Calculated properties

HSE06 predicts that Hg3Be5S7Se (P3m1) has a formation energy of -0.6 eV per atom. rev-vdW-DF2 gives ordered MoS0.5Se1.5 (No. 1) a formation energy of -0.6 eV per atom. LAK predicts that Mn2NiAl3 (No. 123) (remark: doubtful: it includes the strain energy of another functional's geometry) has a formation energy of -0.3 eV per atom. BEEF-vdW predicts that CdHg4Se3Te2 (Cm) has a formation energy of -0.1 eV per atom. HSE06 gives LaNiO2 (No. 123) (remark: doubtful) a formation energy of -2.4 eV per atom. BEEF-vdW predicts that Nb2Ir2In (No. 127) has a formation energy of -0.4 eV per atom. MACE-MPA-0 (machine-learned potential) predicts that ScAlO3 (No. 194) has a formation energy of -3.0 eV per atom. r2SCAN+rVV10 gives NbPt2Se5Te (P3m1) a formation energy of -0.5 eV per atom. r2SCAN+D4 predicts that GaAl4B3P8 (Cm) (remark: doubtful: it includes the strain energy of another functional's geometry) has a formation energy of -0.4 eV per atom. HSE06 gives V2Ta2Mo3 (No. 12) (remark: doubtful: it includes the strain energy of another functional's geometry) a formation energy of -0.1 eV per atom. PET-OMat-S (machine-learned potential) gives Sn2GeTeSe3 (No. 1) (P1 configuration, 42% heteroatomic pairs) a formation energy of -0.3 eV per atom. PET-OMat-S (machine-learned potential) predicts that Ti2TaAl3 (No. 65) has a formation energy of -0.4 eV per atom.